Calculated properties

| Compound | Method | Remark | log10 of the forward rate constant in s⁻¹ at 200 °C | log10 of the forward rate constant in s⁻¹ at 300 °C | log10 of the forward rate constant in s⁻¹ at 400 °C | log10 of the reverse reaction rate per site in s⁻¹ at unit coverages and 300 °C |
|---|---|---|---|---|---|---|
| dissociation step *BHOH → *BH + *OH on the (111) facet of Mo | harmonic transition-state theory on rev-vdW-DF2 | this method missed its lab check on barriers | 8.7 | 9.5 | 10.1 | 7.1 |
| bond scission of adsorbed AlH<sub>2</sub> that gives AlH* and H* on ruthenium (0001) | harmonic transition-state theory on r²SCAN+rVV10//rev-vdW-DF2 | the same calculation in rev-vdW-DF2 missed its lab check on barriers | 13.0 | 13.1 | 13.1 | 12.0 |
| Rh(cyclo-CCHCHCHCH)* → Rh* + cyclo-CCHCHCHCH* on Rh(111) | harmonic transition-state theory on r²SCAN+rVV10//rev-vdW-DF2 | the same calculation in rev-vdW-DF2 missed its lab check on barriers; the slab's lower magnetic state isn't used | 2.2 | 4.0 | 5.3 | 11.4 |